{"formula": "Cs2LiCrBr6", "sg": "P-3m1", "xc": "HSE06", "largest spin moment on one atom [μB]": 2.968}
{"formula": "Hf2TiSnTe8", "sg": "P2/m", "xc": "r²SCAN+D3(BJ)", "formation energy [eV per atom]": -0.7}
{"formula": "Co2AlGe", "sg": "P4/mmm", "xc": "PBEsol", "density of states within about 0.4 eV of the Fermi level [states/eV per atom]": 0.566}
{"formula": "In4AsSb3", "sg": "C2/m", "case": "(010) surface, 10.4 Å film", "xc": "HSE06", "computed band gap [eV]": 0.0}
{"formula": "potassium chromite (11-20) surface", "sg": "P63/mmc", "case": "6.1 Å thick film", "xc": "r²SCAN+rVV10", "remark": "not the ground state", "electron affinity [eV]": 1.1}
{"formula": "BaPt4In6", "sg": "P-6m2", "case": "neutral indium vacancy (V_In) (12-fold site), simulation box of 33 atoms", "xc": "r2SCAN", "mean outward shift of the defect site's first shell of neighbours [Å]": -0.039, "largest shift of a host atom [Å]": 0.207}
{"formula": "MgAu6In", "sg": "P-6m2", "case": "neutral oxygen at an interstitial site (O_i), simulation box of 24 atoms", "xc": "HSEsol", "density of states within about 0.4 eV of the Fermi level [states/eV per atom]": 0.226}
{"formula": "Ir4Cu3O12", "sg": "Im-3", "case": "Mn substituting for Cu, 1 in 6", "xc": "r2SCAN", "remark": "doubtful", "density of states within about 0.4 eV of the Fermi level [states/eV per atom]": 0.567, "spin polarisation near the Fermi level [%]": 15.68}
{"formula": "BaLa4", "sg": "I4/mmm", "xc": "r²SCAN+SOC", "remark": "doubtful: it includes the strain energy of another functional's geometry", "formation energy [eV per atom]": 0.1}
{"formula": "KTiS2", "sg": "R3m", "case": "(11-20) surface, 7.1 Å film", "xc": "TM", "electron affinity [eV]": 1.8}
{"formula": "RaSr2S3 (10-10) surface", "sg": "P-3m1", "case": "11.3 Å thick film", "xc": "HSE06", "computed smallest direct gap [eV]": 1.456}
{"formula": "Ca4PbTe5", "sg": "I4/mmm", "case": "(100) surface, 9.0 Å film", "xc": "HSE12", "computed band gap [eV]": 2.1}
{"formula": "NbGe2", "sg": "P6422", "case": "(0001) surface, 13.5 Å film", "xc": "PET-MAD-S 1.6 (machine-learned potential)", "surface energy [J/m²]": 1.8}
{"formula": "Al2SnO5", "sg": "Cmcm", "case": "neutral Sn vacancy, 48-atom cell", "xc": "PBEsol", "remark": "doubtful: two programs disagree under PBEsol", "net spin moment of the cell [μB]": 4, "largest spin moment on one atom [μB]": 0.783}
{"formula": "V3Al (110) surface", "sg": "P4/mmm", "case": "4.3 Å thick film", "xc": "r2SCAN", "density of states within about 0.2 eV of the Fermi level [states/eV per atom]": 1.351}
{"formula": "NbNiGe (010) surface", "sg": "Pnma", "case": "5.6 Å thick film", "xc": "PBEsol", "surface energy [J/m²]": 2.6}